DFT results

DFT-PBEsol predicts that Ti2SbP (P63/mmc) has a resistivity anisotropy ρ_max/ρ_min of 1.34, a smallest principal value of the phonon-limited resistivity tensor at 300 K of 23.79 uOhm cm, a resistivity of a square wire of width 8 nm at 300 K of 57.3 uOhm cm, an electron mean free time in the Drude model at 300 K of 34.4 fs, a plasma frequency (PBEsol) of 2.23 eV and a phonon contribution to the electrical resistivity at 77 K (Ziman formula) of 2.66 uOhm cm.
DFT-PBEsol gives Hf2GeP (P63/mmc) a resistivity anisotropy ρ_max/ρ_min of 1.37, a smallest principal value of the phonon-limited resistivity tensor at 300 K of 47.66 uOhm cm, a resistivity of a square wire of width 8 nm at 300 K of 59.4 uOhm cm, an electron mean free time in the Drude model at 300 K of 6.1 fs, a plasma frequency (PBEsol) of 3.72 eV and a phonon contribution to the electrical resistivity at 77 K (Ziman formula) of 9.92 uOhm cm.
DFT-PBEsol gives LaCoGe2 (Cmcm) a resistivity anisotropy ρ_max/ρ_min of 4.70, a smallest principal value of the phonon-limited resistivity tensor at 300 K of 18.26 uOhm cm and a resistivity of a square wire of width 8 nm at 300 K of 26.8 uOhm cm.
DFT-PBEsol predicts that MgHfH4 (P4/mmm) has a resistivity anisotropy ρ_max/ρ_min of 1.97, a smallest principal value of the phonon-limited resistivity tensor at 300 K of 11.82 uOhm cm, a resistivity of a square wire of width 8 nm at 300 K of 21.5 uOhm cm, an electron mean free time in the Drude model at 300 K of 15.8 fs, a plasma frequency (PBEsol) of 4.19 eV and a phonon contribution to the electrical resistivity at 77 K (Ziman formula) of 2.90 uOhm cm.